Computed values

compound	symmetry	method	formation enthalpy [eV/atom]
Ni3Zn3Ge	R-3m	DFT (PBEsol)	-0.22
PbCdSeTe	R3m	PET-OMAD-S (machine-learned potential)	-0.40
Zr₂NbMoC₃	R3m	hybrid DFT (HSE06)	-0.59
TlMnF6	R-3	r2SCAN+rVV10	-2.41
Nb₃Mo₂	I4/mmm	DFT-LDA	-0.12
BeCu₂SnSe₄	I4̄	DFT (r2SCAN)	-0.48
Cd₂YBiO₆	R3	DFT (r2SCAN)	-1.83
La2AuSi3	P-6m2	PET-OMat-S (machine-learned potential)	-0.78